Relaxed structures from a DFT study of P on In's site next to P on In's site in InP (F-43m)

They can include metastable forms, forms that only their symmetry keeps from distorting, and reference structures, such as a clean host or a free molecule. Many lattices were held, and may come from another functional. Learned potentials proposed many of the starting structures, and made any amorphous part.

A supercell with the defect (106 In and 110 P atoms, charge -1, net moment 1 μB), relaxed in HSE06:
216
Lattice="0 0 17.7201 0 17.7203 0 -17.7203 0 0" pbc="T T T"
In -5.915 0.004 0.004
In -0.007 0.015 0.021
In -14.765 2.955 0.004
In -2.959 2.978 0.008
In -8.866 14.758 -0.001
In -2.973 14.768 0.005
In -11.812 17.714 -0.001
P -16.241 1.484 1.493
P -10.335 1.475 1.473
P -4.433 1.481 1.476
P -13.287 4.439 1.477
P -7.385 4.439 1.469
P -1.476 4.448 1.486
P -16.248 7.398 1.466
P -10.342 7.398 1.476
P -4.436 7.396 1.475
P -13.304 10.338 1.472
P -7.392 10.337 1.467
P -1.481 10.338 1.477
P -16.251 13.288 1.475
P -10.352 13.275 1.462
P -4.451 13.29 1.472
P -13.289 16.234 1.472
P -7.391 16.24 1.477
P -1.482 16.242 1.477
In -14.772 5.923 2.949
In -8.858 5.917 2.949
In -11.81 2.955 2.953
In -5.91 2.96 2.953
In -0.002 2.967 2.966
In -2.956 5.931 2.965
In -11.836 8.862 2.968
In -5.904 8.875 2.961
In -0.003 8.861 2.961
In -14.786 11.806 2.962
In -8.864 11.81 2.959
In -2.964 11.82 2.953
In -11.817 14.753 2.956
In -5.918 14.76 2.965
In -0.008 14.759 2.958
In -14.767 17.705 2.958
In -8.864 17.717 2.956
In -2.959 17.715 2.954
P -13.283 1.464 4.426
P -7.384 1.473 4.431
P -1.472 1.463 4.429
P -10.329 4.435 4.426
P -4.43 4.432 4.432
P -16.244 4.452 4.443
P -7.382 7.391 4.431
P -1.503 7.42 4.447
P -10.346 10.334 4.442
P -4.424 10.341 4.438
P -16.286 10.364 4.442
P -13.297 13.28 4.435
P -1.484 13.291 4.426
P -16.244 16.228 4.435
P -10.332 16.231 4.433
P -4.433 16.239 4.439
P -13.332 7.399 4.468
P -7.377 13.274 4.458
In -2.967 2.927 5.899
In -14.758 2.952 5.897
In -8.852 2.957 5.91
In -11.807 5.916 5.904
In -5.89 5.928 5.915
In -0.065 5.896 5.895
In -14.83 8.905 5.937
In -8.847 8.872 5.915
In -11.843 11.795 5.928
In -14.786 14.733 5.928
In -8.866 14.75 5.923
In -2.951 14.755 5.918
In -11.811 17.704 5.912
In -5.915 17.71 5.914
In 0 17.702 5.911
In -2.875 8.989 5.985
In -5.852 11.826 5.951
In -0.113 11.764 5.97
P -16.236 1.47 7.367
P -10.311 1.452 7.382
P -4.433 1.459 7.394
P -13.242 4.389 7.369
P -7.371 4.437 7.386
P -1.475 4.383 7.376
P -16.278 7.324 7.435
P -10.327 7.389 7.385
P -4.399 7.418 7.36
P -13.324 10.328 7.416
P -7.361 10.338 7.397
P -16.275 13.253 7.382
P -10.351 13.272 7.397
P -13.294 16.226 7.384
P -7.368 16.214 7.399
P -1.465 16.225 7.402
P -1.273 10.171 7.536
P -4.329 13.256 7.462
In -14.746 0.016 8.848
In -2.896 5.946 8.8
In -17.703 2.928 8.864
In -11.771 2.938 8.862
In -5.883 2.972 8.866
In -14.721 5.839 8.871
In -8.844 5.918 8.863
In -11.831 8.839 8.865
In -5.857 8.873 8.872
In -14.983 11.636 8.899
In -2.736 11.724 8.867
In -8.859 11.801 8.866
In -11.875 14.704 8.876
In -5.867 14.736 8.867
In -17.676 14.76 8.885
In -8.851 17.689 8.867
In -2.947 17.703 8.866
P -16.912 7.929 9.474
P -16.657 10.033 10.121
P -1.267 7.415 10.201
P -13.257 1.467 10.333
P -7.367 1.469 10.332
P -1.48 1.472 10.336
P -16.222 4.373 10.34
P -10.321 4.44 10.339
P -4.379 4.476 10.313
P -13.316 7.39 10.344
P -7.366 7.403 10.332
P -10.353 10.333 10.332
P -4.361 10.359 10.323
P -13.411 13.195 10.301
P -7.373 13.277 10.335
P -10.355 16.203 10.323
P -16.229 16.288 10.329
P -4.393 16.211 10.355
P -1.278 13.271 10.522
In -14.929 8.907 11.704
P -17.433 12.162 11.688
In -17.717 0.013 11.819
In -14.745 2.923 11.821
In -8.837 2.963 11.812
In -2.951 2.963 11.808
In -17.693 5.871 11.813
In -11.823 5.922 11.804
In -5.859 5.946 11.804
In -8.86 8.869 11.805
In -2.748 8.985 11.761
In -11.864 11.805 11.793
In -5.867 11.807 11.799
In -8.862 14.746 11.807
In -14.77 14.781 11.781
In -11.792 17.708 11.813
In -5.892 17.701 11.811
In -2.914 14.747 11.872
P -4.311 7.44 13.198
P -13.383 10.33 13.228
P -1.287 10.528 13.158
P -16.395 13.41 13.216
P -16.239 1.472 13.306
P -10.321 1.48 13.285
P -4.448 1.495 13.282
P -13.287 4.432 13.29
P -1.474 4.417 13.298
P -7.366 4.467 13.273
P -16.259 7.382 13.293
P -10.349 7.405 13.284
P -7.365 10.334 13.274
P -10.355 13.27 13.27
P -4.418 13.275 13.313
P -13.286 16.242 13.283
P -7.388 16.234 13.284
P -1.495 16.301 13.316
In -11.872 8.882 14.726
In -5.846 8.857 14.715
In -0.051 8.9 14.699
In -14.875 11.826 14.672
In -8.863 11.802 14.746
In -2.889 11.759 14.715
In -2.98 0.041 14.784
In -17.718 2.954 14.778
In -11.806 2.958 14.763
In -5.916 2.975 14.764
In -14.78 5.917 14.757
In -8.859 5.931 14.754
In -2.946 5.929 14.75
In -11.821 14.754 14.759
In -5.907 14.758 14.766
In -0.068 14.831 14.827
In -14.76 17.715 14.77
In -8.857 17.715 14.764
P -13.283 1.477 16.246
P -7.388 1.481 16.241
P -10.329 4.444 16.238
P -4.429 4.451 16.236
P -13.3 7.392 16.238
P -7.363 7.408 16.213
P -1.471 7.4 16.232
P -16.275 10.342 16.218
P -10.363 10.334 16.215
P -4.411 10.34 16.226
P -13.354 13.275 16.186
P -7.397 13.283 16.236
P -10.34 16.235 16.238
P -4.443 16.254 16.245
P -1.481 1.491 16.263
P -16.242 4.432 16.251
P -1.504 13.288 16.256
P -16.244 16.264 16.267
In -8.863 2.96 17.717
In -11.815 5.921 17.713
In -5.911 5.924 17.712
In -0.004 5.92 17.712
In -14.783 8.88 17.697
In -8.867 8.869 17.696
In -2.951 8.863 17.712
In -11.85 11.813 17.686
In -5.905 11.804 17.701
In -0.009 11.815 17.715
In -14.773 14.757 17.717
